{"formula": "Cu3ZnMnZr", "sg": "R3m", "xc": "PBEsol", "energy relative to the composition-weighted average of ZrMnZn4 and ZrMnCu4 in their F-43m forms [meV per atom]": -19.77}